Formula; Space group; Theory; Result
InCrF3; C2/m; r2SCAN+U+rVV10; "average Bader volume of In 25.1 Å^3; average Bader volume of Cr 11.0 Å^3; average Bader volume of F 13.5 Å^3"
TiS2I2; C2/m; r2SCAN+rVV10; "average Bader volume of Ti 9.7 Å^3; average Bader volume of S 25.0 Å^3; average Bader volume of I 40.8 Å^3"
CaSn5Cl12; C2/m; r2SCAN+rVV10; "average Bader volume of Ca 13.3 Å^3; average Bader volume of Sn 22.7 Å^3; average Bader volume of Cl 32.4 Å^3"
Ta4MnSi3; I4/mcm; r2SCAN; "average Bader volume of Ta 14.8 Å^3; average Bader volume of Mn 11.8 Å^3; average Bader volume of Si 16.5 Å^3"
tetragonal Sn2LaGe; P4/mmm, #123; r2SCAN; "average Bader volume of La 22.2 Å^3; average Bader volume of Sn 27.6 Å^3; average Bader volume of Ge 25.6 Å^3"
tetragonal Pd2ThGe2; I4/mmm, #139; r2SCAN; "average Bader volume of Th 22.6 Å^3; average Bader volume of Pd 18.6 Å^3; average Bader volume of Ge 17.4 Å^3"
Ta5GaB2; I4/mcm; r2SCAN; "average Bader volume of Ta 15.0 Å^3; average Bader volume of Ga 16.9 Å^3; average Bader volume of B 11.1 Å^3"
monoclinic Ir5Ni2Co2; C2/m, #12; r2SCAN; "average Bader volume of Co 10.1 Å^3; average Bader volume of Ni 10.3 Å^3; average Bader volume of Ir 15.1 Å^3"
monoclinic HgPbBr4; C2/m, #12; r2SCAN+rVV10; "average Bader volume of Pb 25.2 Å^3; average Bader volume of Hg 21.5 Å^3; average Bader volume of Br 36.5 Å^3"
tetragonal Ir2RuYB; P4/mmm, #123; r2SCAN; "average Bader volume of Y 12.7 Å^3; average Bader volume of Ru 16.6 Å^3; average Bader volume of Ir 19.0 Å^3; average Bader volume of B 6.1 Å^3"
orthorhombic Be3Ni2Co; Cmmm, #65; r2SCAN; "average Bader volume of Co 15.8 Å^3; average Bader volume of Ni 15.0 Å^3; average Bader volume of Be 1.9 Å^3"
Y3Zn3Ga8; Immm; r2SCAN; "average Bader volume of Y 16.3 Å^3; average Bader volume of Zn 16.6 Å^3; average Bader volume of Ga 19.5 Å^3"
hexagonal Sn2PdLa6; P-62m, #189; r2SCAN; "average Bader volume of La 29.0 Å^3; average Bader volume of Pd 33.6 Å^3; average Bader volume of Sn 42.0 Å^3"
tetragonal Ni2MgO4; I4_1/amd, #141; r2SCAN+U; "average Bader volume of Mg 5.2 Å^3; average Bader volume of Ni 7.5 Å^3; average Bader volume of O 12.4 Å^3"
tetragonal PdRh2Fe3; P4/mmm, #123; r2SCAN; "average Bader volume of Fe 10.6 Å^3; average Bader volume of Rh 16.4 Å^3; average Bader volume of Pd 17.1 Å^3"
C14H12ClNO; Pc; r2SCAN+rVV10; "average Bader volume of C 10.0 Å^3; average Bader volume of H 6.0 Å^3; average Bader volume of O 16.9 Å^3; average Bader volume of N 15.3 Å^3; average Bader volume of Cl 31.4 Å^3"